First-principles data

When Ga4SbAs3 (Amm2) is calculated with PBEsol, the ΔH_mix relative to GaAs (P42/mnm) and GaSb (P42/mnm) is 20.10 meV atom⁻¹.